DFT results

According to DFT-r2SCAN, orthorhombic ordered Zr₀.₅Ti₀.₅GeSi (F222, #22) has a V/N of 16.2 Å³ per atom. According to DFT-r2SCAN, trigonal Cd₂HgS₃ (P3m1, #156) has a V/N of 25.6 Å³ per atom.